Computed values

When a-Ge5Te52S43 is calculated with r2SCAN+rVV10 (remark: a learned potential made the glass), the density is 4.435 g/cm³, the Young's modulus is 16.9 GPa, the mean coordination is 2.24, the mean bond length is 2.505 Å and the formation energy is 0.0720 eV/atom.